Computed values

According to r²SCAN ΔSCF on r²SCAN+rVV10 geometries, a surface Cu atom (bonded to 9 Cu, and to In of the adsorbate; level with the adsorbate-free surface's top heavy atom; one of 2 alike) beside reacted InI3 (split into In (on Cu) and 3 × I (on Cu)) on pristine Cu(111) (coverage 1.14 per nm²) (remark: its lab check passed, but had no case like this; other products may be lower) has a Cu 2p3/2 binding energy (referenced to the Fermi level, calibrated to one measured line) of 932.81 eV, a ΔBE(Cu 2p3/2) vs. the substrate peak of 0.01 eV, a ΔBE_initial(Cu 2p3/2) vs. substrate peak of -0.09 eV and a Cu 2p3/2 final-state shift vs. the substrate line of 0.10 eV.